## ReFeB$_{2}$ (Amm2)
r2SCAN+rVV10 results
net spin moment: 0.56 Bohr magnetons per atom

## BaPb$_{2}$F$_{6}$ (Immm), at 7.5 GPa
DFT (PBEsol) results
remark: without LO-TO splitting
ω$_{max}$(Γ): 349 cm^-1

## Al$_{4}$BNP$_{4}$ (R3m)
hybrid DFT (HSE06) results
formation energy: -0.51 eV atom⁻¹

## AgCuZnSiSe$_{4}$ (I$\bar{4}$)
hybrid DFT (HSE06) results
computed band-gap energy: 1.44 eV